Simulation summary

[GGA-PBEsol] TaRhZn2 in P4mm: softest optical mode frequency at q = 0 (negative if unstable) = 127.9 cm^-1, basal-plane ρe-ph at room temperature = 57.18 μΩ·cm, phonon-induced electrical resistivity in the c direction at room temperature = 29.55 μΩ·cm, λep = 0.473, 300 K electron mean free path = 12.01 nm
[GGA-PBEsol] BaZrN2 in P4/nmm: softest optical mode frequency at q = 0 (negative if unstable) = 73.72 cm^-1